Relaxed structures from a DFT study of the reaction AlMe2* → AlMe* + Me* (further dissociation; following AlMe3 → AlMe2* + Me*; the grafted Al is bonded to two Ge of the surface) on bare Ge(100), with buckled dimers (p(2×2))

They can include metastable forms and reference structures, such as a clean host or a free molecule. Learned potentials proposed many of the starting structures, and made any amorphous part.

A slab (AlC3Ge56H25), relaxed in r2SCAN+rVV10 with the first 32 atoms held:
85
Lattice="11.3135 0 0 0 11.3135 0 0 0 25" pbc="T T F"
H 3.683 0.842 6.007
H 9.322 0.855 6
H 4.815 1.974 6.007
H 10.459 1.992 6
H 0.855 3.665 6
H 6.498 3.683 6.007
H 1.992 4.802 6
H 7.63 4.815 6.007
H 3.665 6.511 6
H 9.34 6.498 6.007
H 4.802 7.649 6
H 10.472 7.63 6.007
H 0.842 9.34 6.007
H 6.511 9.322 6
H 1.974 10.472 6.007
H 7.649 10.459 6
Ge 2.828 0 6.938
Ge 8.485 0 6.938
Ge 0 2.828 6.938
Ge 5.657 2.828 6.938
Ge 2.828 5.657 6.938
Ge 8.485 5.657 6.938
Ge 0 8.485 6.938
Ge 5.657 8.485 6.938
Ge 1.414 1.414 8.352
Ge 7.071 1.414 8.352
Ge 4.243 4.243 8.352
Ge 9.899 4.243 8.352
Ge 1.414 7.071 8.352
Ge 7.071 7.071 8.352
Ge 4.243 9.899 8.352
Ge 9.899 9.899 8.352
Ge 11.307 0.006 9.763
Ge 8.523 2.791 9.753
Ge 2.787 2.866 9.763
Ge 0.014 5.646 9.758
Ge 5.644 5.67 9.759
Ge 2.875 8.439 9.759
Ge 8.447 8.527 9.763
Ge 5.667 11.299 9.759
Ge 4.229 1.429 11.081
Ge 7.089 4.224 11.073
Ge 9.884 7.084 11.08
Ge 1.44 9.873 11.084
Ge 9.913 1.401 11.253
Ge 1.396 4.265 11.265
Ge 4.261 7.054 11.269
Ge 7.048 9.918 11.266
Ge 5.629 2.854 12.443
Ge 8.459 5.685 12.441
Ge 2.828 0.001 12.469
Ge 11.311 8.485 12.469
Ge 8.49 0.009 12.718
Ge 11.304 2.823 12.718
Ge 2.841 5.638 12.729
Ge 5.676 8.474 12.729
Ge 7.018 1.536 14.023
Ge 4.29 4.119 14.038
Ge 9.779 4.297 14.022
Ge 7.196 7.024 14.038
Ge 1.563 1.444 14.066
Ge 1.457 7.219 14.055
Ge 9.87 9.75 14.067
Ge 4.093 9.858 14.055
Ge 4.883 0.707 14.847
Ge 10.61 6.43 14.849
Ge 0.7 10.613 14.86
Ge 7.852 3.463 15.337
Ge 6.071 5.245 15.328
Ge 3.264 2.445 15.632
Ge 8.869 8.05 15.633
Ge 2.401 8.913 15.661
H 2.596 5.344 17.029
H 5.959 8.734 16.991
H 9.178 2.129 17.057
C 8.413 2.901 17.137
Al 4.914 6.408 17.203
H 7.553 2.504 17.677
H 8.817 3.758 17.676
C 5.665 8.095 17.83
C 3.245 5.643 17.858
H 3.418 4.738 18.448
H 6.571 7.94 18.424
H 4.945 8.647 18.439
H 2.696 6.357 18.477

A slab (AlC3Ge56H25), relaxed in r2SCAN+rVV10 with the first 32 atoms held:
85
Lattice="11.3135 0 0 0 11.3135 0 0 0 25" pbc="T T F"
H 3.683 0.842 6.007
H 9.322 0.855 6
H 4.815 1.974 6.007
H 10.459 1.992 6
H 0.855 3.665 6
H 6.498 3.683 6.007
H 1.992 4.802 6
H 7.63 4.815 6.007
H 3.665 6.511 6
H 9.34 6.498 6.007
H 4.802 7.649 6
H 10.472 7.63 6.007
H 0.842 9.34 6.007
H 6.511 9.322 6
H 1.974 10.472 6.007
H 7.649 10.459 6
Ge 2.828 0 6.938
Ge 8.485 0 6.938
Ge 0 2.828 6.938
Ge 5.657 2.828 6.938
Ge 2.828 5.657 6.938
Ge 8.485 5.657 6.938
Ge 0 8.485 6.938
Ge 5.657 8.485 6.938
Ge 1.414 1.414 8.352
Ge 7.071 1.414 8.352
Ge 4.243 4.243 8.352
Ge 9.899 4.243 8.352
Ge 1.414 7.071 8.352
Ge 7.071 7.071 8.352
Ge 4.243 9.899 8.352
Ge 9.899 9.899 8.352
Ge 11.307 0.006 9.763
Ge 8.522 2.79 9.754
Ge 2.787 2.866 9.763
Ge 0.015 5.646 9.758
Ge 5.644 5.67 9.759
Ge 2.875 8.438 9.759
Ge 8.446 8.527 9.762
Ge 5.666 11.301 9.759
Ge 4.228 1.431 11.083
Ge 7.088 4.223 11.073
Ge 9.883 7.084 11.077
Ge 1.44 9.873 11.084
Ge 9.912 1.4 11.253
Ge 1.398 4.266 11.265
Ge 4.261 7.054 11.27
Ge 7.046 9.917 11.264
Ge 5.626 2.858 12.446
Ge 8.458 5.686 12.439
Ge 2.826 0.002 12.471
Ge 11.307 8.488 12.467
Ge 8.486 0.009 12.715
Ge 11.305 2.825 12.715
Ge 2.841 5.64 12.731
Ge 5.673 8.476 12.732
Ge 7.014 1.532 14.02
Ge 4.288 4.122 14.048
Ge 9.779 4.295 14.016
Ge 7.196 7.025 14.035
Ge 1.561 1.447 14.067
Ge 1.455 7.223 14.052
Ge 9.865 9.753 14.066
Ge 4.088 9.857 14.06
Ge 10.609 6.428 14.844
Ge 4.882 0.705 14.856
Ge 0.695 10.616 14.86
Ge 7.856 3.456 15.329
Ge 6.085 5.243 15.324
Ge 3.258 2.445 15.639
Ge 8.871 8.049 15.63
Ge 2.392 8.913 15.663
H 5.736 8.754 16.836
H 9.174 2.122 17.059
C 8.411 2.897 17.132
Al 5.073 6.328 17.32
H 2.843 5.131 17.614
H 7.548 2.505 17.67
H 8.816 3.754 17.67
C 5.672 8.137 17.738
H 6.674 8.141 18.18
C 3.661 5.402 18.29
H 4.988 8.628 18.435
H 4.011 4.461 18.724
H 3.244 6.014 19.092

A slab (AlC3Ge56H25), relaxed in r2SCAN+rVV10 with the first 32 atoms held:
85
Lattice="11.3135 0 0 0 11.3135 0 0 0 25" pbc="T T F"
H 3.683 0.842 6.007
H 9.322 0.855 6
H 4.815 1.974 6.007
H 10.459 1.992 6
H 0.855 3.665 6
H 6.498 3.683 6.007
H 1.992 4.802 6
H 7.63 4.815 6.007
H 3.665 6.511 6
H 9.34 6.498 6.007
H 4.802 7.649 6
H 10.472 7.63 6.007
H 0.842 9.34 6.007
H 6.511 9.322 6
H 1.974 10.472 6.007
H 7.649 10.459 6
Ge 2.828 0 6.938
Ge 8.485 0 6.938
Ge 0 2.828 6.938
Ge 5.657 2.828 6.938
Ge 2.828 5.657 6.938
Ge 8.485 5.657 6.938
Ge 0 8.485 6.938
Ge 5.657 8.485 6.938
Ge 1.414 1.414 8.352
Ge 7.071 1.414 8.352
Ge 4.243 4.243 8.352
Ge 9.899 4.243 8.352
Ge 1.414 7.071 8.352
Ge 7.071 7.071 8.352
Ge 4.243 9.899 8.352
Ge 9.899 9.899 8.352
Ge 11.305 0.012 9.757
Ge 8.525 2.787 9.76
Ge 2.783 2.874 9.76
Ge 0.015 5.643 9.761
Ge 5.645 5.667 9.755
Ge 2.871 8.444 9.763
Ge 8.45 8.521 9.757
Ge 5.663 11.307 9.762
Ge 4.218 1.44 11.084
Ge 7.092 4.234 11.075
Ge 9.883 7.086 11.083
Ge 1.43 9.883 11.081
Ge 7.056 9.913 11.25
Ge 9.929 1.399 11.259
Ge 1.397 4.258 11.272
Ge 4.26 7.042 11.262
Ge 5.669 2.831 12.456
Ge 8.516 5.621 12.452
Ge 0.049 8.442 12.454
Ge 2.831 11.308 12.47
Ge 11.304 2.832 12.734
Ge 2.828 5.66 12.734
Ge 5.658 8.488 12.708
Ge 8.487 11.31 12.701
Ge 7.102 1.564 14.037
Ge 7.179 7.021 14.008
Ge 9.921 9.756 14.003
Ge 1.57 1.444 14.066
Ge 4.206 4.069 14.061
Ge 9.767 4.26 14.051
Ge 1.407 7.199 14.058
Ge 4.093 9.863 14.055
Ge 0.744 10.598 14.847
Ge 4.972 0.685 14.852
Ge 6.36 4.884 14.857
Ge 10.874 6.1 15.25
Ge 9.05 7.819 15.394
Ge 8.092 3.236 15.644
Ge 3.271 2.376 15.684
Ge 2.409 8.883 15.653
H 6.356 10.126 16.48
H 7.191 0.299 17.002
Al 8.829 9.64 16.994
H 0.832 4.847 17.06
C 0.054 5.611 17.093
C 7.1 10.535 17.17
H 10.499 5.216 17.62
H 0.436 6.487 17.618
H 11.274 9.578 17.876
H 10.612 11.216 17.946
C 10.37 10.156 18.076
H 6.717 10.4 18.187
H 10.126 10.025 19.136

A slab (AlC3Ge56H25), relaxed in r2SCAN+rVV10 with the first 32 atoms held:
85
Lattice="11.3135 0 0 0 11.3135 0 0 0 25" pbc="T T F"
H 3.683 0.842 6.007
H 9.322 0.855 6
H 4.815 1.974 6.007
H 10.459 1.992 6
H 0.855 3.665 6
H 6.498 3.683 6.007
H 1.992 4.802 6
H 7.63 4.815 6.007
H 3.665 6.511 6
H 9.34 6.498 6.007
H 4.802 7.648 6
H 10.472 7.63 6.007
H 0.842 9.34 6.007
H 6.511 9.322 6
H 1.974 10.472 6.007
H 7.648 10.459 6
Ge 2.828 0 6.938
Ge 8.485 0 6.938
Ge 0 2.828 6.938
Ge 5.657 2.828 6.938
Ge 2.828 5.657 6.938
Ge 8.485 5.657 6.938
Ge 0 8.485 6.938
Ge 5.657 8.485 6.938
Ge 1.414 1.414 8.352
Ge 7.071 1.414 8.352
Ge 4.243 4.243 8.352
Ge 9.899 4.243 8.352
Ge 1.414 7.071 8.352
Ge 7.071 7.071 8.352
Ge 4.243 9.899 8.352
Ge 9.899 9.899 8.352
Ge 8.537 2.789 9.748
Ge 11.312 0.009 9.764
Ge 2.784 2.87 9.754
Ge 5.644 5.674 9.758
Ge 11.307 5.657 9.766
Ge 2.872 8.455 9.764
Ge 8.444 8.521 9.762
Ge 5.67 11.279 9.755
Ge 4.228 1.419 11.051
Ge 7.12 4.242 11.054
Ge 9.86 7.091 11.112
Ge 1.445 9.894 11.106
Ge 1.391 4.272 11.248
Ge 9.92 1.395 11.255
Ge 4.257 7.065 11.263
Ge 7.039 9.885 11.274
Ge 5.674 2.825 12.358
Ge 2.825 0.055 12.501
Ge 8.416 5.704 12.501
Ge 0 8.497 12.477
Ge 11.299 2.853 12.711
Ge 2.823 5.657 12.7
Ge 8.491 11.293 12.692
Ge 5.662 8.449 12.773
Ge 4.364 4.152 13.883
Ge 7.042 1.52 13.961
Ge 9.767 4.287 14.026
Ge 1.515 1.473 14.103
Ge 1.442 7.226 14.06
Ge 9.845 9.741 14.07
Ge 4.061 9.846 14.068
Ge 7.127 6.982 14.168
Ge 4.943 0.661 14.819
Ge 10.596 6.414 14.86
Ge 0.667 10.616 14.871
Ge 7.848 3.415 15.311
Ge 3.37 2.471 15.452
Ge 6.014 5.131 15.451
Ge 8.871 8.046 15.677
Ge 2.362 8.927 15.68
H 2.288 5.71 16.471
H 9.326 2.064 16.892
C 8.518 2.779 17.05
Al 4.308 4.291 17.229
C 2.775 5.496 17.427
H 7.714 2.302 17.608
H 8.893 3.629 17.62
H 3.06 6.456 17.868
H 2.026 5.037 18.081
H 5.558 2.37 18.435
C 5.121 3.326 18.729
H 5.908 3.914 19.21
H 4.358 3.111 19.485

A slab (AlC3Ge56H25), relaxed in r2SCAN+rVV10 with the first 32 atoms held:
85
Lattice="11.3135 0 0 0 11.3135 0 0 0 27.5" pbc="T T F"
H 3.683 0.842 6.007
H 9.322 0.855 6
H 4.815 1.974 6.007
H 10.459 1.992 6
H 0.855 3.665 6
H 6.498 3.683 6.007
H 1.992 4.802 6
H 7.63 4.815 6.007
H 3.665 6.511 6
H 9.34 6.498 6.007
H 4.802 7.648 6
H 10.472 7.63 6.007
H 0.842 9.34 6.007
H 6.511 9.322 6
H 1.974 10.472 6.007
H 7.648 10.459 6
Ge 2.828 0 6.938
Ge 8.485 0 6.938
Ge 0 2.828 6.938
Ge 5.657 2.828 6.938
Ge 2.828 5.657 6.938
Ge 8.485 5.657 6.938
Ge 0 8.485 6.938
Ge 5.657 8.485 6.938
Ge 1.414 1.414 8.352
Ge 7.071 1.414 8.352
Ge 4.243 4.243 8.352
Ge 9.899 4.243 8.352
Ge 1.414 7.071 8.352
Ge 7.071 7.071 8.352
Ge 4.243 9.899 8.352
Ge 9.899 9.899 8.352
Ge 11.304 0.009 9.759
Ge 8.535 2.793 9.754
Ge 2.794 2.864 9.754
Ge 5.642 5.677 9.758
Ge 11.306 5.654 9.762
Ge 2.864 8.463 9.765
Ge 8.445 8.52 9.763
Ge 5.673 11.279 9.757
Ge 4.22 1.405 11.059
Ge 7.101 4.236 11.061
Ge 9.859 7.082 11.109
Ge 1.43 9.901 11.105
Ge 1.394 4.266 11.236
Ge 9.925 1.395 11.26
Ge 4.265 7.081 11.257
Ge 7.048 9.888 11.278
Ge 5.722 2.759 12.367
Ge 2.832 0.014 12.491
Ge 8.419 5.69 12.495
Ge 0.004 8.478 12.476
Ge 0.007 2.847 12.714
Ge 2.823 5.664 12.671
Ge 8.501 11.298 12.705
Ge 5.642 8.481 12.778
Ge 4.367 4.127 13.81
Ge 7.007 1.469 13.985
Ge 9.788 4.294 14.019
Ge 1.542 1.452 14.1
Ge 7.159 7.032 14.14
Ge 1.467 7.225 14.07
Ge 9.874 9.743 14.066
Ge 4.096 9.947 14.052
Ge 10.615 6.421 14.865
Ge 0.707 10.594 14.876
Ge 5.166 0.486 15.251
Ge 7.895 3.351 15.28
Ge 3.485 2.338 15.382
Ge 6.108 5.105 15.356
Ge 2.423 8.944 15.642
Ge 8.894 8.057 15.678
Al 4.032 4.449 16.561
H 9.187 2.031 17.045
H 6.48 10.549 17.04
C 8.482 2.861 17.097
H 1.714 5.366 17.053
C 5.677 11.286 17.084
H 2.919 6.614 17.424
C 2.706 5.545 17.477
H 6.015 0.843 17.645
H 8.966 3.719 17.563
H 4.815 10.846 17.586
H 7.622 2.568 17.698
H 2.666 5.258 18.533

A slab (AlC3Ge56H25), relaxed in r2SCAN+rVV10 with the first 32 atoms held:
85
Lattice="11.3135 0 0 0 11.3135 0 0 0 27.5" pbc="T T F"
H 3.683 0.842 6.007
H 9.322 0.855 6
H 4.815 1.974 6.007
H 10.459 1.992 6
H 0.855 3.665 6
H 6.498 3.683 6.007
H 1.992 4.802 6
H 7.63 4.815 6.007
H 3.665 6.511 6
H 9.34 6.498 6.007
H 4.802 7.648 6
H 10.472 7.63 6.007
H 0.842 9.34 6.007
H 6.511 9.322 6
H 1.974 10.472 6.007
H 7.648 10.459 6
Ge 2.828 0 6.938
Ge 8.485 0 6.938
Ge 0 2.828 6.938
Ge 5.657 2.828 6.938
Ge 2.828 5.657 6.938
Ge 8.485 5.657 6.938
Ge 0 8.485 6.938
Ge 5.657 8.485 6.938
Ge 1.414 1.414 8.352
Ge 7.071 1.414 8.352
Ge 4.243 4.243 8.352
Ge 9.899 4.243 8.352
Ge 1.414 7.071 8.352
Ge 7.071 7.071 8.352
Ge 4.243 9.899 8.352
Ge 9.899 9.899 8.352
Ge 11.305 0.009 9.759
Ge 8.535 2.793 9.754
Ge 2.794 2.863 9.754
Ge 5.642 5.677 9.758
Ge 11.307 5.653 9.762
Ge 2.864 8.463 9.765
Ge 8.445 8.52 9.762
Ge 5.673 11.279 9.757
Ge 4.22 1.405 11.06
Ge 7.1 4.235 11.061
Ge 9.859 7.082 11.108
Ge 1.43 9.902 11.105
Ge 1.395 4.265 11.237
Ge 9.925 1.395 11.26
Ge 4.265 7.081 11.258
Ge 7.049 9.887 11.278
Ge 5.722 2.758 12.368
Ge 2.833 0.014 12.493
Ge 8.419 5.69 12.494
Ge 0.001 8.479 12.473
Ge 0.009 2.845 12.714
Ge 2.825 5.663 12.672
Ge 8.502 11.298 12.704
Ge 5.642 8.48 12.779
Ge 4.37 4.127 13.813
Ge 7.008 1.468 13.985
Ge 9.79 4.293 14.017
Ge 1.543 1.452 14.104
Ge 7.161 7.032 14.141
Ge 1.466 7.226 14.066
Ge 9.877 9.743 14.066
Ge 4.098 9.947 14.053
Ge 10.616 6.42 14.864
Ge 0.711 10.592 14.877
Ge 5.168 0.486 15.255
Ge 7.9 3.348 15.278
Ge 3.487 2.34 15.386
Ge 6.114 5.103 15.357
Ge 2.426 8.938 15.643
Ge 8.896 8.057 15.677
Al 4.04 4.452 16.564
H 1.795 5.595 16.876
H 9.251 2.072 17.028
H 6.531 10.597 17.041
C 8.493 2.854 17.091
C 5.68 11.279 17.085
C 2.713 5.557 17.471
H 8.916 3.729 17.583
H 3.049 6.579 17.647
H 4.841 10.771 17.561
H 5.948 0.843 17.673
H 7.647 2.49 17.673
H 2.457 5.102 18.433

A slab (AlC3Ge56H25), relaxed in r2SCAN+rVV10 with the first 32 atoms held:
85
Lattice="11.3135 0 0 0 11.3135 0 0 0 27.5" pbc="T T F"
H 3.683 0.842 6.007
H 9.322 0.855 6
H 4.815 1.974 6.007
H 10.459 1.992 6
H 0.855 3.665 6
H 6.498 3.683 6.007
H 1.992 4.802 6
H 7.63 4.815 6.007
H 3.665 6.511 6
H 9.34 6.498 6.007
H 4.802 7.648 6
H 10.472 7.63 6.007
H 0.842 9.34 6.007
H 6.511 9.322 6
H 1.974 10.472 6.007
H 7.648 10.459 6
Ge 2.828 0 6.938
Ge 8.485 0 6.938
Ge 0 2.828 6.938
Ge 5.657 2.828 6.938
Ge 2.828 5.657 6.938
Ge 8.485 5.657 6.938
Ge 0 8.485 6.938
Ge 5.657 8.485 6.938
Ge 1.414 1.414 8.352
Ge 7.071 1.414 8.352
Ge 4.243 4.243 8.352
Ge 9.899 4.243 8.352
Ge 1.414 7.071 8.352
Ge 7.071 7.071 8.352
Ge 4.243 9.899 8.352
Ge 9.899 9.899 8.352
Ge 11.305 0.009 9.759
Ge 8.536 2.793 9.753
Ge 2.795 2.863 9.753
Ge 5.642 5.677 9.758
Ge 11.307 5.653 9.762
Ge 2.864 8.464 9.765
Ge 8.445 8.52 9.763
Ge 5.673 11.278 9.757
Ge 4.222 1.405 11.059
Ge 7.102 4.237 11.059
Ge 9.858 7.081 11.108
Ge 1.431 9.903 11.105
Ge 1.395 4.265 11.237
Ge 9.925 1.395 11.259
Ge 4.266 7.083 11.257
Ge 7.05 9.886 11.279
Ge 5.723 2.761 12.364
Ge 2.835 0.015 12.493
Ge 8.418 5.691 12.494
Ge 0 8.48 12.473
Ge 0.007 2.846 12.714
Ge 2.826 5.664 12.67
Ge 8.503 11.298 12.705
Ge 5.643 8.48 12.781
Ge 4.37 4.129 13.811
Ge 7.01 1.472 13.983
Ge 9.791 4.297 14.016
Ge 1.54 1.45 14.103
Ge 7.16 7.03 14.144
Ge 1.468 7.229 14.062
Ge 9.876 9.743 14.068
Ge 4.1 9.951 14.055
Ge 10.619 6.422 14.864
Ge 0.711 10.59 14.877
Ge 5.168 0.495 15.254
Ge 7.901 3.351 15.277
Ge 3.486 2.35 15.375
Ge 6.106 5.098 15.356
Ge 2.429 8.94 15.644
Ge 8.895 8.056 15.679
Al 4.056 4.432 16.606
H 2.226 6.183 16.913
H 9.335 2.154 17.013
C 8.498 2.849 17.086
H 6.57 10.684 17.066
C 5.673 11.304 17.092
H 4.858 10.735 17.541
H 7.682 2.375 17.629
H 8.816 3.743 17.622
C 2.791 5.539 17.594
H 5.86 0.88 17.693
H 2.077 4.913 18.135
H 3.297 6.192 18.308

A slab (AlC3Ge56H25), relaxed in r2SCAN+rVV10 with the first 32 atoms held:
85
Lattice="11.3135 0 0 0 11.3135 0 0 0 27.5" pbc="T T F"
H 3.683 0.842 6.007
H 9.322 0.855 6
H 4.815 1.974 6.007
H 10.459 1.992 6
H 0.855 3.665 6
H 6.498 3.683 6.007
H 1.992 4.802 6
H 7.63 4.815 6.007
H 3.665 6.511 6
H 9.34 6.498 6.007
H 4.802 7.648 6
H 10.472 7.63 6.007
H 0.842 9.34 6.007
H 6.511 9.322 6
H 1.974 10.472 6.007
H 7.648 10.459 6
Ge 2.828 0 6.938
Ge 8.485 0 6.938
Ge 0 2.828 6.938
Ge 5.657 2.828 6.938
Ge 2.828 5.657 6.938
Ge 8.485 5.657 6.938
Ge 0 8.485 6.938
Ge 5.657 8.485 6.938
Ge 1.414 1.414 8.352
Ge 7.071 1.414 8.352
Ge 4.243 4.243 8.352
Ge 9.899 4.243 8.352
Ge 1.414 7.071 8.352
Ge 7.071 7.071 8.352
Ge 4.243 9.899 8.352
Ge 9.899 9.899 8.352
Ge 11.305 0.008 9.76
Ge 8.536 2.793 9.754
Ge 2.794 2.863 9.754
Ge 5.642 5.677 9.758
Ge 11.307 5.653 9.761
Ge 2.864 8.464 9.765
Ge 8.445 8.521 9.763
Ge 5.673 11.279 9.757
Ge 4.22 1.404 11.06
Ge 7.102 4.236 11.06
Ge 9.86 7.082 11.108
Ge 1.431 9.903 11.106
Ge 1.394 4.265 11.236
Ge 9.924 1.394 11.26
Ge 4.266 7.083 11.258
Ge 7.049 9.888 11.279
Ge 5.723 2.757 12.365
Ge 2.833 0.015 12.493
Ge 8.419 5.691 12.493
Ge 0.003 8.479 12.476
Ge 0.008 2.846 12.714
Ge 2.824 5.664 12.67
Ge 8.501 11.298 12.706
Ge 5.643 8.482 12.779
Ge 4.368 4.128 13.807
Ge 7.008 1.469 13.986
Ge 9.79 4.294 14.017
Ge 1.541 1.451 14.103
Ge 7.161 7.033 14.14
Ge 1.469 7.225 14.069
Ge 9.875 9.743 14.068
Ge 4.096 9.948 14.054
Ge 10.615 6.422 14.863
Ge 0.709 10.592 14.878
Ge 5.164 0.49 15.254
Ge 7.897 3.351 15.279
Ge 3.485 2.345 15.379
Ge 6.109 5.104 15.353
Ge 2.425 8.941 15.644
Ge 8.896 8.057 15.68
Al 4.037 4.452 16.568
H 9.227 2.065 17.039
H 1.752 5.479 16.991
H 6.489 10.571 17.048
C 8.486 2.862 17.094
C 5.671 11.292 17.088
C 2.721 5.551 17.495
H 8.928 3.734 17.577
H 3.002 6.604 17.552
H 4.814 10.834 17.581
H 5.987 0.853 17.655
H 7.634 2.523 17.682
H 2.586 5.175 18.514
